Computed values

Crystal, System, Functional, Remark, one-third of the trace of the ¹⁷O hyperfine tensor [MHz], ¹⁷O hyperfine tensor eigenvalue closest to zero [MHz], Intermediate-magnitude principal value of the ¹⁷O hyperfine tensor [MHz], Largest-magnitude principal component of the oxygen-17 hyperfine interaction [MHz]
amorphous gallium-zinc oxide (5:1 Ga:Zn), "O atom (neighbours Ga at 1.81 Å (which has 3 O), Ga at 1.86 Å (4 O), Zn at 2.03 Å (3 O); 2.88 Å from the defect) at an O vacancy (charge +1; the missing O was bonded to 3 Ga; nearest metals Ga at 1.6 Å, Ga at 1.7 Å, Ga at 2.6 Å, Ga at 3.3 Å and Ga at 3.4 Å)", LAK on r2SCAN geometries, not checked against measurements; a learned potential made the glass; the structure isn't a minimum in HSE06; this form is never the stable one in HSE06, -38.9, -18.5, -19.5, -78.9
amorphous In-Ga-Zn oxide (In:Ga:Zn = 2:1:3), "O atom (neighbours Ga at 1.84 Å (which has 3 O), Zn at 2.00 Å (4 O), In at 2.40 Å (5 O), In at 2.46 Å (6 O); 2.54 Å from the defect) at an O vacancy (charge +1; the missing O was bonded to 1 Ga and 3 Zn; nearest metals Ga at 1.8 Å, Zn at 1.9 Å, Zn at 2.4 Å, Zn at 2.4 Å and Zn at 3.3 Å)", HSE06 on r2SCAN geometries, not checked against measurements; a learned potential made the glass; it may ionize in a larger cell; this form is never the stable one in HSE06, -37.1, -26.5, -26.9, -58.0
amorphous In-Ga-Zn-O (In:Ga:Zn = 2:1:1), "O atom (neighbours Zn at 1.98 Å (which has 5 O), In at 2.07 Å (6 O), In at 2.08 Å (4 O); 2.6 Å from the defect) at an O vacancy holding one H (charge 0; as H on metal; the missing O was bonded to 3 In and 1 Zn; nearest metals Ga at 1.7 Å, In at 1.8 Å, In at 2.3 Å, Zn at 2.9 Å and In at 3.6 Å)", LAK on r2SCAN geometries, not checked against measurements; a learned potential made the glass; this form is never the stable one in HSE06, -51.0, -39.4, -40.0, -73.8
amorphous In-Ga-Zn-O (In:Ga:Zn = 1:1:4), "O atom (neighbours Ga at 1.86 Å (which has 4 O), Zn at 1.96 Å (3 O), In at 2.09 Å (5 O); 2.67 Å from the defect) at an O vacancy (charge +1; the missing O was bonded to 1 In and 2 Zn; nearest metals Zn at 1.6 Å, Zn at 1.7 Å, Zn at 2.7 Å, In at 3.0 Å and In at 3.1 Å)", HSE06 on r2SCAN geometries, not checked against measurements; a learned potential made the glass; it may ionize in a larger cell; this form is never the stable one in HSE06, -31.8, -24.0, -24.3, -47.1
amorphous Ga2O3, "O atom (neighbours Ga at 1.84 Å (which has 3 O), Ga at 1.88 Å (5 O), Ga at 1.98 Å (3 O); 2.39 Å from the defect) at an O vacancy holding one H (charge 0; as H on metal; the missing O was bonded to 3 Ga; nearest metals Ga at 2.2 Å, Ga at 2.4 Å, Ga at 2.6 Å, Ga at 3.1 Å and Ga at 3.3 Å)", HSE06 on r2SCAN geometries, not checked against measurements; a learned potential made the glass; this form is never the stable one in HSE06, -87.0, -76.0, -77.0, -107
amorphous gallium-zinc oxide (2:1 Ga:Zn), "O atom (neighbours Ga at 1.85 Å (which has 4 O), Ga at 1.87 Å (4 O), Zn at 1.94 Å (4 O); 5.59 Å from the defect) at an O vacancy holding one H (charge 0; as H on metal; the missing O was bonded to 2 Ga and 2 Zn; nearest metals Zn at 1.7 Å, Ga at 2.1 Å, Zn at 2.4 Å, Ga at 2.5 Å and Ga at 3.5 Å)", LAK on r2SCAN geometries, not checked against measurements; a learned potential made the glass; this form is never the stable one in HSE06, -104, -94.0, -94.0, -125
amorphous In-Ga-Zn-O (In:Ga:Zn = 1:1:2), "O atom (neighbours Zn at 1.94 Å (which has 5 O), Zn at 1.99 Å (4 O), Ga at 2.11 Å (6 O), In at 2.15 Å (5 O); 2.35 Å from the defect) with the most spin in its sphere at interstitial H (charge 0; as H on metal; nearest metals Zn at 1.7 Å, Zn at 1.7 Å, Ga at 2.7 Å, Zn at 3.1 Å and In at 3.2 Å)", HSE06 on r2SCAN geometries, a learned potential made the glass; the structure isn't a minimum in HSE06; this form is never the stable one in HSE06, -41.0, -5.0, -6.0, -112
InGaZnO4 (amorphous), "O atom (neighbours Zn at 1.90 Å (which has 4 O), Zn at 1.94 Å (4 O), Zn at 1.98 Å (4 O), In at 2.12 Å (4 O); 2.99 Å from the defect) at an O vacancy (charge +1; the missing O was bonded to 3 In; nearest metals In at 1.9 Å, In at 2.0 Å, In at 2.2 Å, Zn at 3.1 Å and In at 3.2 Å)", r2SCAN, not checked against measurements; a learned potential made the glass; it may ionize in a larger cell; this form is never the stable one in HSE06, -68.0, -55.0, -55.3, -93.7
amorphous In-Ga-Zn-O (In:Ga:Zn = 1:3:2), "O atom (neighbours Ga at 1.92 Å (which has 3 O), Zn at 2.01 Å (5 O), Zn at 2.07 Å (4 O), In at 2.26 Å (6 O); 3.02 Å from the defect) at an O vacancy holding one H (charge 0; as H on metal; the missing O was bonded to 1 In, 1 Ga and 1 Zn; nearest metals Zn at 1.8 Å, Ga at 1.8 Å, In at 2.5 Å, Ga at 3.1 Å and Zn at 3.2 Å)", HSE06 on r2SCAN geometries, not checked against measurements; a learned potential made the glass; this form is never the stable one in HSE06, -59.8, -49.3, -49.6, -80.5
amorphous In-Zn oxide (In:Zn = 1:2), "O atom (neighbours Zn at 2.07 Å (which has 4 O), In at 2.09 Å (4 O), In at 2.13 Å (5 O), In at 2.64 Å (5 O); 2.39 Å from the defect) at an O vacancy (charge +1; the missing O was bonded to 2 In and 1 Zn; nearest metals Zn at 1.7 Å, In at 1.8 Å, In at 2.3 Å, In at 3.3 Å and Zn at 3.6 Å)", HSE06 on r2SCAN geometries, not checked against measurements; a learned potential made the glass; this form is never the stable one in HSE06, -44.3, -34.2, -35.3, -63.5
amorphous In-Ga-Zn-O (In:Ga:Zn = 2:1:2), "O atom (neighbours Ga at 1.83 Å (which has 5 O), Zn at 1.88 Å (4 O), In at 2.12 Å (6 O); 2.44 Å from the defect) at interstitial H (charge 0; as H on metal; nearest metals Zn at 1.7 Å, Zn at 2.0 Å, In at 3.1 Å, Ga at 3.1 Å and Zn at 3.3 Å)", HSE06 on r2SCAN geometries, a learned potential made the glass; the structure isn't a minimum in HSE06; this form is never the stable one in HSE06, -38.0, -9.0, -9.0, -96.0
In2O3 (amorphous), "O atom (neighbours In at 2.05 Å (which has 4 O), In at 2.16 Å (6 O), In at 2.16 Å (5 O); 3.52 Å from the defect) at an O vacancy (charge +1; the missing O was bonded to 4 In; nearest metals In at 1.9 Å, In at 2.2 Å, In at 2.3 Å, In at 2.6 Å and In at 3.6 Å)", r2SCAN, not checked against measurements; a learned potential made the glass; it may ionize in a larger cell; this form is never the stable one in HSE06, -16.0, -7.8, -7.9, -32.3